First-principles data

When a C atom (bonded to 3 Si at 1.86 to 1.88 Å and 1 Al at 2.12 Å; 2.9 Å from the defect's centre; 0.8 Å into the 4H-SiC from the interface at the C face (000-1) of 4H-SiC) at a C dangling bond (backed by three Si) (charge -1; 0.9 Å into the 4H-SiC from the interface at the C face (000-1) of 4H-SiC) in a stack of Al2O3 on 4H-SiC(0001) is calculated with PBEsol ΔSCF on HSE06 geometries (remark: atoms' shifts narrowly missed their lab check; one small model of the interface), the E_B(C 1s) − ⟨E_B⟩(C 1s inside defect-free 4H-SiC) is -0.65 eV, the initial-state contribution to the C 1s core-level shift relative to the mean line position inside defect-free 4H-SiC is -0.63 eV and the final-state shift ΔE_final(C 1s) vs. the mean line inside defect-free 4H-SiC is -0.02 eV.
We ran r2SCAN on Cr_Si in diamond cubic Si (space group Fd-3m) (total magnetization (μB): 2 for q = 0, 3 for q = -1) (remark: may be a broken-symmetry spin state; one charge would lose its carrier to a band; such values missed their lab check) and found that its photoluminescence linewidth at 0 K for recombination of a valence-band hole with the defect in charge state -1 is 0.11 eV.
We ran PBE0-D3(BJ)/SMD//B3LYP-D4 on the combined attack of H3PO4(aq) and H3O⁺(aq) that cleaves the Si–N bond in silicon nitride modeled as the cluster SiF3-NHSiH3 (3 additional explicit water molecules, 1 M preassociated etchant, associative pathway) (remark: this method missed its lab check; the change with temperature is unreliable; ωB97M-V's Si-N barriers are far below those from measured etch rates) and found that its log10 of the reaction rate per bond in 1/s from the Eyring equation at 80 °C with the preassociated etchant complex at 1 M is 4.9 and its log10 of the reaction rate per bond in 1/s from the Eyring equation at 160 °C with the preassociated etchant complex at 1 M is 6.2.
When the MnP-type PtSi(010)–rock-salt TiN(111)–MnP-type PtSi(010) trilayer with 7 atomic planes of N-terminated TiN (written from the bottom layer up, lattice-matched with 3:13:3 surface cells, strains up to 2.8%, close-packed rows misoriented by 1° at the lower interface and 1° at the upper) is calculated with RPBE (remark: the same calculation in r2SCAN missed its lab check; an idealized interface; a lower structure may exist), the interfacial work of adhesion, TiN to upper PtSi is 1.51 J/m².
When 2H-WS2 (P63/mmc) with Br on 6.25% of the S sites (2.3×10²¹ cm⁻³) (bulk layered crystal, periodic array of neutral dopants, at the undoped r2SCAN+rVV10 lattice, no spin-orbit coupling) is calculated with HSE06 on r²SCAN+rVV10 geometries (remark: this method missed its lab check), the calculated band-gap change ΔE_g for jellium electron doping of the pure host to the same carrier concentration is -0.037 eV.
When C_i in zincblende GaP (space group F-43m) (chemical potentials referenced to the elemental phases) is calculated with r²SCAN with HSE06 band edges (remark: a lower state may be missing; not checked against measurements), the formation energy with the Fermi level at midgap is 4.72 eV and the stable charge state q at midgap E_F is 0.00 e.
When the gas-phase ion-pair formation e⁻ + Rh(C5Me5)(cod) → Rh(C5Me5)⁻ + cod⁺ + e⁻ (cod: 1,5-cyclooctadiene) is calculated with ωB97M-V//ωB97X-D3(BJ) (remark: not checked against measurements; the double hybrid and the other functionals disagree), the thermodynamic threshold energy at 0 K is 11.69 eV.
When gaseous RuO2(OH)2 (name: dihydroxodioxoruthenium) is calculated with binary-encounter-Bethe (BEB) theory on Hartree-Fock orbitals with an ωB97M-V threshold (remark: not checked against measurements; its ionization threshold is unsure; Hartree-Fock's electronic state may differ from DFT's), the peak total electron-impact ionisation cross-section is 9.61 Å² and the electron energy E_max at peak ionization cross section is 102 eV.
We ran HSE06 on a regular Si-Si bond with added 2 F near the interface of SiO2 on Si(001) (model 2) (distance from interface 1 into the Si: 1.9 Å) (remark: one site in one model; the defect moves or rebonds away from this site; this method missed its lab check) and found that its isotropic Si-29 hyperfine coupling constant of the atom with the largest spin density, charge state +1 is -204.9 MHz.
We ran r²SCAN with spin–orbit coupling on TaRuSi (space group Ima2) (r2SCAN structure, axes c < a < b) and found that its G/A (ballistic) across (001) is 0.163 ×10¹⁵ S/m², its G/A (ballistic) across (100) is 0.443 ×10¹⁵ S/m², its G/A (ballistic) across (010) is 0.174 ×10¹⁵ S/m², its G/A (ballistic) across (110) is 0.385 ×10¹⁵ S/m², its G/A (ballistic) across (101) is 0.317 ×10¹⁵ S/m² and its G/A (ballistic) across (011) is 0.172 ×10¹⁵ S/m².
We ran r2SCAN on Al_Cu in AlCu3 (space group Pmmn) (4e Wyckoff site of Cu, a shorter than b) and found that its relaxation volume V_rel calculated with a supercell of 192 lattice sites is 3.9 Å3 and its d_min(defect–Cu) is 2.53 Å.
We ran HSE06 on Fe_Al in alpha-Al2O3 (total magnetic moment 4 μB for q = +1 and 5 μB for q = 0, metastable configuration at q = +1) and found that its total mass-weighted distortion ΔQ (+1/0) is 1.39 amu^½ Å and its peak atomic displacement for the +1/0 charge-state pair is 0.13 Å.
We ran ωB97M-V/SMD//B3LYP-D4 with 12 explicit outer waters on the stepwise complex formation equilibrium [TiF4(H2O)2] + F⁻ ⇌ [TiF5(H2O)]⁻ + H2O in aqueous medium (remark: this method missed its lab check; the method's mean absolute error on like measurements is 1.8 log units) and found that its log10 of the complex formation constant at 25 °C is 6.3 and its ΔG°_rxn(25 °C) is -35.8 kJ/mol.
When the gas-phase ion-pair formation e⁻ + WO(NMe2)2 → WO(NMe2)⁺ + NMe2⁻ + e⁻ is calculated with ωB97M-V//ωB97X-D3(BJ) (remark: not checked against measurements; a ground state's spin is unsure; spin-contaminated), the thermodynamic threshold energy at 0 K is 10.93 eV.
We ran ωB97M-V/SMD//B3LYP-D4 on the transformation of Si(OH)(NH2)3 plus H2O into NH3 plus Si(OH)2(NH2)2 under aqueous conditions (1 M undissociated species in pure water, implicit solvent only) (remark: checked against only a few measurements) and found that its Gibbs free energy of reaction at 25 °C is -50.6 kJ/mol and its electronic reaction energy is -40.5 kJ/mol.
We ran rev-vdW-DF2 on CCHCC(C)O on Ir(211) and found that its q_ads (Bader) is -1.00 e, its ΔΦ upon adsorption (1 adsorbate per 1.09 nm²) is 0.26 eV and its ω_max of the adsorbate (harmonic) is 3038 cm⁻¹.